Simulation summary

zinc blende BN, nitrogen vacancy defect, charge +2, spin 1/2, about Td symmetry, nucleus: B with 3 N at 1.49 Å, with the most spin, mean of 4 alike; HSE06 (remark: in a test radical the isotropic part was over 25% off the all-electron value); smallest-magnitude ¹¹B A-tensor principal component: 1.88 MHz; ¹¹B principal hyperfine component A_2 (intermediate in magnitude): 1.88 MHz; largest-magnitude principal value of the ¹¹B hyperfine tensor: 30.9 MHz; core spin-polarisation contribution to the ¹¹B Fermi contact term: -11.7 MHz